Computed values

HI* → H* + I* on PF3-precovered Mo(110) (3.6 PF3/nm²), 1.12 nm² cell
functional: harmonic transition-state theory on RPBE//rev-vdW-DF2
remark: any barrier to entering the layer is left out; the saddle is mainly another motion than the bond's breaking
log10 γ (reaction probability per gas-phase collision with the surface, no blocking by the layer, 300 °C): -0.1

N2H4* dissociation to 2 NH2* on Ru(0001) pre-covered with 5.9 Cl atoms/nm², 1.02 nm² cell
functional: harmonic transition-state theory on rev-vdW-DF2
remark: this method missed its lab check on clean surfaces' barriers; any barrier to entering the layer is left out
log10 γ (reaction probability per gas-phase collision with the surface, no blocking by the layer, 300 °C): 0.0